DFT results

When C6H6BIO2 (space group P-1, No. 2) is calculated with rVV10, the electron band mass is 1.72 m_e.

When HfSiO4 (space group Cmmm, No. 65) (ε_biax = -1.2% in the (010) plane) is calculated with DFT (LDA), the electron band mass is 0.57 m_e.